## CHCH2CCCHCHC(a) → CHCHCCCHCHC(a) + H(a) on the Ir(211) facet
RPBE//rev-vdW-DF2 results
remark: not checked against measurements
energy change of the surface reaction, each species adsorbed on its own: -0.33 eV

## elementary step MoO2(C2H5)I* + * → MoO2I* + C2H5* on Mo(110)
RPBE//rev-vdW-DF2 results
remark: this method puts whole depositions too far uphill; a bond is so stretched that an adsorbate may be little more than its pieces
energy change of the surface reaction, each species adsorbed on its own: -0.40 eV

## amorphous Si3N4 with surface densities of 4.3 NH2 and 4.3 NH per nm², reaction N-H* + Hf(OtBu)4 → N-Hf(OtBu)3* + tBuOH (Hf(OtBu)4 = tetrakis(tert-butoxo)hafnium) at a full inhibitor layer of butanal (bound by butanal → C4H8O*; 0.9 per nm²), 1.16 nm² of surface per supercell
rev-vdW-DF2//r2SCAN+rVV10 results
remark: not checked against measurements; its edge-sharing tetrahedra may be unusually reactive; one patch of a glass that a learned potential made; the slab has a lower form
adsorbed-product state energy with respect to the isolated reactants: -0.94 eV

## clean Ru(0001) surface, reaction [C6H5N]H* + SiH(NMe2)3 → [C6H5N]SiH(NMe2)2* + HNMe2 (SiH(NMe2)3 = tris(dimethylamino)silane) at a full inhibitor layer of aniline (bound by aniline → C6H6N* + ½ H2; 1.9 per nm²), 1.57 nm² of surface per supercell
r2SCAN+rVV10 results
remark: not checked against measurements; other bonds change too
adsorbed-product state energy with respect to the isolated reactants: -2.24 eV
ΔE_r for non-interacting reactants going to non-interacting products: -1.78 eV